compound & symmetry & system & theory & remark & configurational energy relative to the ordered P-31m structure containing 67% unlike pairs [meV per atom] \\
\hline
trigonal La6Co2Pd & P-31m & P-31m order with 33% unlike pairs & HSE & doubtful: it includes the strain energy of another functional's geometry & 17.80 \\